Calculated properties

α-In2Se3-type monolayer of AlInSe2Te with Se-Al-Te-In-Se stacking from the bottom, the polar form is the one with its fourfold metal below, uniform polarization reversal at fixed lattice, starting with the fourfold metal below and sixfold above, s is the path length over all atoms by r²SCAN+rVV10 (remark: not checked against measurements) -> central-anion displacement above the metal mid-height at s = 5.06 Å -0.51 Å